DFT results

Compound; Case; Method; Remark; EB(Ir 4f7/2) (EF = 0, calibrated to one experimental line) [eV]; XPS chemical shift of Ir 4f7/2 from the substrate component [eV]; Initial-state contribution to the substrate-referenced iridium 4f7/2 binding-energy shift [eV]; Final-state component of the Ir 4f7/2 CLS (referenced to the substrate line) [eV]
clean Ir(111); "surface Ir atom (bonded to H and 9 Ir; 0.1 Å above the adsorbate-free surface's top heavy atom) beside reacted HI (split into I (on Ir) and H (on Ir)), surface concentration Γ = 0.98 nm⁻²"; r²SCAN ΔSCF on r²SCAN+rVV10 geometries; "its lab check passed, but had no case like this; other products may be lower"; 60.53; -0.28; -0.45; 0.17